According to r2SCAN+SOC, tetragonal Ca$_2$Ir$_2$GaSi in P4mm, No. 99 has a N(E) within ~0.4 eV of E$_F$ of 0.398 states/eV per atom.
At the r²SCAN level, a V$_{\mathrm{Y}}^{0}$ center (site 1 of 2) in orthorhombic YScN$_2$ in Pmmm, No. 47 (24-site supercell) (remark: doubtful: the moment doesn't fit the electron count, so bands are partly filled on this k-mesh) shows a total magnetization of the cell of 2.032 μ_B and a largest local magnetic moment (spin contribution) of 0.257 μ_B.
At the PET-OMat-S (machine-learned potential) level, Ir5CoAl4 in P4/mmm shows a compression modulus of 230 GPa.
According to HISS, a Cd$_{\mathrm{Zn}}$ center in tetragonal AgZnGa in I4mm, No. 107 (1 in every 9 substituted) has a N(E) within ~0.4 eV of E$_F$ of 0.206 states/eV per atom.
At the r²SCAN level, tetragonal Sr$_4$MnSnO$_8$ in P4/mmm, No. 123 (remark: not the ground state) shows a N(E) within ~0.4 eV of E$_F$ of 0.337 states/eV per atom, a spin polarisation near the Fermi level of 18.80 % and a largest local magnetic moment (spin contribution) of 2.639 μ_B.
At the HSE06 level, rhombohedral Cs$_4$Na$_4$Tl$_4$Bi$_3$Sb in R3m, No. 160 shows an average volume per atom of 42 A^3/atom.
At the PBEsol+DMFT level, rhombohedral Co$_7$Cu in R$\bar{3}$m, No. 166 shows a highest long-lived on-site d-electron moment in the paramagnetic (PM) phase of 0.810 μ_B and a largest instantaneous d-shell magnetic moment of 1.622 μ_B.
According to LDA, the (0001) facet of rhombohedral CoPd in R$\bar{3}$m, No. 166 (8.4 Å thin film) (remark: doubtful: it includes the strain energy of another functional's geometry) has a specific surface energy of 1.7 J m⁻².
At the r²SCAN level, a Sb$_{\mathrm{S}}$ center (site 1 of 3) in orthorhombic copper thiophosphate in Pmn2$_1$, No. 31 (1 in every 16 substituted) shows a length of lattice vector a of 7.220 Å, a b-axis length of 6.392 Å, a c of 6.107 Å, a ⟨d$_{NN}$⟩ (dopant site, 4-fold coordination) of 2.492 Å and a change in average atomic volume of 2.775 %.
At the HSE06 level, the (110) facet of tetragonal Ti$_3$Au$_5$ in P4/mmm, No. 123 (12.0 Å thin film) shows a work function φ of 4.5 eV.
At the vdW-DF3-opt2 level, the (110) facet of orthorhombic Ti$_2$NbSn in Cmcm, No. 63 (10.4 Å thin film) shows a theoretical band gap of 0.0 eV.
According to HSE06, a sheet of ScBr3 has an IP of 8.1 eV.
According to r²SCAN, SnGe2SiO8 in P2/m has a density of 6.070 g cm⁻³, an average nearest-neighbor distance ⟨d$_{NN}$⟩ of 1.860 Å, a length of lattice vector a of 4.412 Å, a b-axis length of 2.909 Å, a c of 8.953 Å and a conventional unit-cell parameter β of 90.20 deg.
At the HSE06 level, an Au$_{\mathrm{Ge}}$ center in CaIrO3-type magnesium metagermanate (1 in every 6 substituted) shows a substitutional energy of 7.0 eV.
According to HSE06, the (110) facet of tetragonal TiTa$_2$NbC$_4$ in P4mm, No. 99 (11.0 Å thin film) (remark: doubtful: it includes the strain energy of another functional's geometry) has a specific surface energy of 1.8 J m⁻².
At the LDA level, a neutral Pd-on-Ni antisite in PdNi2Si2 in P4/mbm (30-atom cell) shows a N(E) within ~0.4 eV of E$_F$ of 0.181 states/eV per atom.
According to LDA, the (100) facet of orthorhombic Mg$_2$Y$_2$Cu in Ibam, No. 72 (12.7 Å thin film) has a theoretical band gap of 0.0 eV.
According to optB88-vdW, tetragonal SrFeRhAs$_2$ in I$\bar{4}$m2, No. 119 has a N(E) within ~0.4 eV of E$_F$ of 0.608 states/eV per atom.
According to PBEsol, tetragonal BaPb$_3$Se$_3$S in I4/mmm, No. 139 has a theoretical band gap of 0.7 eV.
According to LAK, the (101) surface of Ra2TeF2 in I4/mmm (8.5 Å film) has an IP of 2.7 eV.
At the HISS level, orthorhombic Pt$_2$GeSn in Pmmn, No. 59 shows a N(E) within ~0.4 eV of E$_F$ of 0.289 states/eV per atom.
At the r²SCAN level, an O$_{\mathrm{N}}$ center in tetragonal LaNiN in P4$_2$/mmc, No. 131 (1 in every 8 substituted) shows a N(E) within ~0.4 eV of E$_F$ of 0.473 states/eV per atom.
According to HSE06, Ga substituting for Sn in Zn2Sn2PSb3 in C2 (1 in 8) has a substitutional energy of 0.1 eV.
According to PBEsol, a thin (11$\bar{2}$0)-oriented layer of Sr$_2$LaTe$_3$ (approx. thickness: 9 Å, orientation: {110} (parent cubic basis), substitution: Ca for outermost Sr) has a N(E) within ~0.2 eV of E$_F$ of 0.388 states/eV per atom.